Calculated properties

| Formula | Case | Theory | Remark | Result |
|---|---|---|---|---|
| amorphous In-Ga-Zn oxide (In:Ga:Zn = 1:4:1) | In atom (neighbours O at 2.05, 2.11, 2.12, 2.16 and 2.19 Å; nearest metal Zn at 2.91 Å), defect-free, quenched sample 8 | r²SCAN | not checked against measurements; a learned potential made the glass | initial-state ΔBE(In 1s) vs. the In mean in the defect-free film -0.35 eV |
| non-crystalline In-Zn oxide of metal composition In:Zn = 2:1 | In atom (bonded to 6 O; 3.93 Å from the defect) at an O vacancy (charge 0; the missing O was bonded to 3 In; nearest metals In at 1.7 Å, In at 2.1 Å, In at 3.4 Å, In at 3.6 Å and In at 3.8 Å) | r²SCAN | not checked against measurements; a learned potential made the glass; it may ionize in a larger cell; with the core hole its sign may differ | initial-state ΔBE(In 1s) vs. the In mean in the defect-free film -0.09 eV; ΔE_B(In 1s, initial state) with respect to the same site in the defect-free cell 0.07 eV |